DFT results

A substitutional scandium impurity at the titanium site (Sc_Ti) in TiAl3 (titanium trialuminide) (space group C2/m) (1 in 6) was studied in PW91, where its mean density of states in a window of roughly ±0.4 eV centred on E_F equals 0.590 states/eV per atom.